formula  system  method  remark  result
Σ37 (750)[001] symmetric tilt grain boundary in fcc Rh  -  LAK + Landauer transport  the same calculation in r2SCAN missed its lab check  AR 0.233 fΩ m²; average reflection probability R 35.4 %; Landauer conductance divided by cross-sectional area 1.524 ×10¹⁵ S/m²
trisilicon tetranitride  primary N recoil, β-Si₃N₄ type, primary knock-on atom on a 3-fold axis with 3 bonds to Si, simulation cell of 182 atoms at 0 K, initial velocity along [-0.17 -0.01 0.19 -1], at 70° to the vector to a bonded neighbour, aimed 1.2 Å off the N atom 3.8 Å ahead  r2SCAN molecular dynamics  not checked against measurements; from the kinematics of one head-on collision with a free atom  minimum incident H ion energy to transfer the threshold displacement energy (any surviving defect) 59.9 eV; minimum incident He ion energy to transfer the threshold displacement energy (any surviving defect) 21.7 eV; minimum incident B ion energy to transfer the threshold displacement energy (any surviving defect) 15.3 eV; minimum incident F ion energy to transfer the threshold displacement energy (any surviving defect) 15.4 eV; minimum incident Ar ion energy to transfer the threshold displacement energy (any surviving defect) 19.5 eV; minimum incident As ion energy to transfer the threshold displacement energy (any surviving defect) 28.3 eV
near-interface Si dangling bond with Si-Ge, Si-O and Si-Si back bonds in the stack of SiO₂ on Si₀.₅Ge₀.₅(001) biaxially strained to match Si  0.7 Å into the Si0.5Ge0.5 from interface 2, total charge +1, reaction: Si-H → bare Si + H in a nearby bond  r²SCAN  one path at one site in one model; the same calculation in HSE06 missed its lab check  energy of the transition state relative to the neutral passivated site alone and a hole at the valence edge of Si0.5Ge0.5 2.82 eV
N₂H₄(a) → 2 NH₂(a) over W(110)  -  harmonic transition-state theory on RPBE//rev-vdW-DF2  -  base-10 logarithm of the forward reaction rate constant in s⁻¹ at 200 °C 11.3; base-10 logarithm of the forward reaction rate constant in s⁻¹ at 300 °C 11.7; base-10 logarithm of the forward reaction rate constant in s⁻¹ at 400 °C 12.0; log10(k_rev/s⁻¹) at 300 °C, per site at unit coverages -12.4; log10 of the reaction probability per gas-surface collision at 300 °C 0.0